Calculated properties

With LDA, we obtain for Mn2CoNi3Au2N (Fmm2) a total magnetic moment per atom of 0.88 μB/atom.
With optB88-vdW, we obtain for a neutral S-on-Pd antisite in LaPd3S4 (Pm-3n) (32-atom cell) a calculated energy gap between occupied and unoccupied states of 0.000 eV.
With mBEEF, we obtain for a neutral missing Mn atom (VMn) in HgMnSe2 (P63/mmc, No. 194) (32-atom cell) a density of states within about 0.4 eV of the Fermi energy of 0.273 states/eV per atom, a spin polarisation near the Fermi level of 15.08 %, a total spin moment per cell of 18.01 μB and a highest spin magnetic moment among all atomic sites of 3.454 μB.
Calculations on BeCdHg3STe4 (Pm, No. 6) with PET-OMAD-S (machine-learned potential) yield a heat of formation of -0.18 eV atom⁻¹.
Calculations on the (0001) surface plane of AsFe3 (P63/mmc, No. 194) (6.3 Å film) with BEEF-vdW (remark: doubtful: it includes the strain energy of another functional's geometry) yield a γ_surf of 1.41 J m⁻².
Calculations on the (100) surface plane of Ga2IrRuSr (I-4m2, No. 119) (8.5 Å film) with GGA-PBEsol yield a vacuum work function of 3.89 eV.
With r²SCAN, we obtain for AsMnNi14 (P4/mmm, No. 123) an a-axis lattice constant of 4.975 Å and a c of 7.030 Å.
Calculations on As incorporated on the N sublattice (AsN) in MoNTa (P4/nmm, No. 129) (12.5% As) with r2SCAN+SOC yield a density of states within about 0.4 eV of the Fermi energy of 0.249 states/eV per atom.
Calculations on Bi3Pd12Zr (P4/mmm, No. 123) with r²SCAN yield an a-axis lattice constant of 4.068 Å and a c of 16.37 Å.
With r²SCAN, we obtain for the (10-10) surface plane of Al3PdRh2Zr3 (P-62m, No. 189) (18.5 Å film) a γ_surf of 2.17 J m⁻².
Calculations on the (11-20) surface of AsTe2 (P-3m1) (14.5 Å film) with GGA-PBEsol yield a density of states within about 0.2 eV of the Fermi energy of 0.544 states/eV per atom.
With PET-OMat-S (machine-learned potential), we obtain for HfSbY (P4/nmm, No. 129) (remark: without LO-TO splitting) an ω_max(Γ) of 169 cm⁻¹.
With r²SCAN, we obtain for the (100) surface plane of Fe2GaMn (Immm, No. 71) (8.8 Å film) a vacuum work function of 3.83 eV.
With r²SCAN, we obtain for Ca2Zn3 (Immm, No. 71) an a-axis lattice constant of 4.439 Å, a unit-cell parameter b of 5.331 Å, a c of 9.470 Å, a volumetric mass density of 4.095 g/cm^3, a mean nearest-neighbour (NN) spacing of 2.820 Å and a shortest interatomic contact of 2.591 Å.
With r²SCAN, we obtain for the (101) surface plane of Hf5Te4 (I4/m, No. 87) (14.1 Å film) a vacuum work function of 3.69 eV.
Calculations on a neutral Sc-on-Y antisite (site 3 of 3) in Y3Sc5N8 (P2/m) (32-atom cell, from the pure elements) with HSE (remark: doubtful: it includes the strain energy of another functional's geometry) yield a defect formation enthalpy ΔH_f of -0.49 eV.